Si2GeC (P-4m2, tetragonal) | DFT-PBE | density of states within about 0.4 eV of the Fermi level: 0.190 states/eV per atom
Sr2AuC, (001) film, about 10 Å thick, with Hg for the outermost Au | DFT-PBE | density of states within about 0.2 eV of the Fermi level: 1.057 states/eV per atom
Ni5PtPd2 (P4/mmm, tetragonal), Fe at the Pd position, Fe doping level: 12.5% | DFT-PBEsol | lattice constant a: 5.219 Å | lattice constant c: 3.540 Å | mean distance from the doped site to its 12 nearest neighbours: 2.529 Å | change in volume per atom: -0.810 %
ZnNiCaP2 (I-4m2, tetragonal) | PET-OMat-S (machine-learned potential) | lowest optical phonon at the zone centre (negative if imaginary): 28.61 cm⁻¹